crystal	symmetry	theory	HSE06 density-of-states hole mass m<sub>dh</sub> [m_e]
ordered GaSb<sub>0.5</sub>P<sub>0.5</sub>	I-42d	HSE06 with spin-orbit coupling where it matters, at 300 K	0.35